- amorphous InGaZnO4 (a-InGaZnO4), In atom (with a share of the trapped electrons; neighbours O at 2.11, 2.18, 2.49 and 2.52 Å; nearest metal Ga at 2.72 Å; 3.25 Å from the defect) at interstitial H (charge -1; as a hydroxyl; nearest metals Ga at 2.6 Å, Zn at 2.6 Å, Zn at 2.7 Å, In at 3.0 Å and Ga at 3.2 Å): LAK on r2SCAN geometries (remark: such values missed their lab check, which had only other elements; a learned potential made the glass; it may ionize in a larger cell; metals trap two of the electrons, and in HSE06 such forms are almost never as stable as charge +1; includes a lasting rearrangement of the glass) QCC C_Q for In-115 -385 MHz, asymmetry parameter of the nuclear quadrupole interaction 0.70